* Ba2Bi2S5 [C2/m]: r2SCAN+D3(BJ)-ATM hole effective mass (harmonic mean over directions) 0.366 m_0
* Ag₃Te₈Y₃Zr [#166]: DFT-LDA (remark: doubtful: the gap is so narrow that the bands may be inverted) hole effective mass (harmonic mean over directions) 0.217 m_0
* BiRbTe₂ [#166]: WC (remark: doubtful) hole effective mass (harmonic mean over directions) 0.832 m_0
* As₂CaLi₂Sr [#164]: r2SCAN meta-GGA hole effective mass (harmonic mean over directions) 0.250 m_0
* ScAuS2 [P3m1]: HISS+SOC (remark: doubtful) hole effective mass (harmonic mean over directions) 0.871 m_0
* O₄ScTa [#65]: revTPSS hole effective mass (harmonic mean over directions) 2.077 m_0
* Ag₄Au₂NbS₄Se₄Ta [#25]: mTASK hole effective mass (harmonic mean over directions) 0.661 m_0
* CdMgO₆Sn₂ [#146]: r2SCAN meta-GGA hole effective mass (harmonic mean over directions) 1.967 m_0
* Al₂NP [#115]: r2SCAN meta-GGA hole effective mass (harmonic mean over directions) 0.486 m_0
* Zn5STe4 [R3m]: DFT-LDA hole effective mass (harmonic mean over directions) 0.194 m_0
* ordered Ba₀.₈Sr₀.₂O [#87]: r2SCAN+D4 hole effective mass (harmonic mean over directions) 0.988 m_0
* Cs2Ag3H5 [C2/m]: optB88-vdW hole effective mass (harmonic mean over directions) 1.266 m_0
* Ba₂CaMgSe₆Zn₂ [#12]: MVS hole effective mass (harmonic mean over directions) 0.604 m_0
* Ca₂HfS₄ [#139]: r2SCAN meta-GGA hole effective mass (harmonic mean over directions) 0.710 m_0
* ordered Sr₀.₈Ca₀.₂S [#139]: r2SCAN+D4 hole effective mass (harmonic mean over directions) 0.567 m_0
* Au₂Se₂SiTe₂Zn [#5]: DFT (PBEsol) (remark: doubtful) hole effective mass (harmonic mean over directions) 0.680 m_0
* CsSrIrH6 [F-43m]: r2SCAN+SOC (remark: doubtful) hole effective mass (harmonic mean over directions) 8.303 m_0
* CdHgZn5Se7 [R3m]: r2SCAN meta-GGA hole effective mass (harmonic mean over directions) 0.342 m_0
* AgCaSe₃Y [#63]: r2SCAN meta-GGA hole effective mass (harmonic mean over directions) 0.550 m_0
* As₂Ba₄BrH [#166]: r2SCAN meta-GGA (remark: doubtful) hole effective mass (harmonic mean over directions) 1.780 m_0
* C₂Cs₂MgO₆ [#166]: EV93 (remark: doubtful) hole effective mass (harmonic mean over directions) 2.101 m_0
* Li8SF6 [R-3]: LDA+U (remark: doubtful) hole effective mass (harmonic mean over directions) 5.834 m_0
* KIBr2 [R-3m]: MS1 hole effective mass (harmonic mean over directions) 1.574 m_0
* MgWO4 [Cmcm]: DFT (PBEsol) hole effective mass (harmonic mean over directions) 1.423 m_0, Hill shear modulus 41.16 GPa, modulus of elasticity (Hill average) 101.0 GPa, Poisson's ratio (Voigt–Reuss–Hill average) 0.227, speed of sound (longitudinal, polycrystalline) 4.526 km/s
* Sr4NBiO [I4mm]: DFT (PBEsol) (remark: doubtful: the gap is so narrow that the bands may be inverted) hole effective mass (harmonic mean over directions) 0.294 m_0
* In₂S₂Se [#166]: SG4 hole effective mass (harmonic mean over directions) 0.865 m_0
* Ag₃Rb₃Sb₂ [#166]: rev-vdW-DF2 hole effective mass (harmonic mean over directions) 0.652 m_0
* Se₂SnZn [#186]: r2SCAN+rVV10 hole effective mass (harmonic mean over directions) 0.458 m_0
* ordered AlAs₀.₄Sb₀.₆ [#119]: PBEsol+D3 hole effective mass (harmonic mean over directions) 0.189 m_0
* HI₂K [#166]: DFT-LDA hole effective mass (harmonic mean over directions) 0.987 m_0
* GeZr2O6 [Cm]: TASK (remark: doubtful) hole effective mass (harmonic mean over directions) 2.794 m_0
* Al₂CdGa₂O₈Zn [#12]: r2SCAN+D3(BJ) (remark: doubtful) hole effective mass (harmonic mean over directions) 1.494 m_0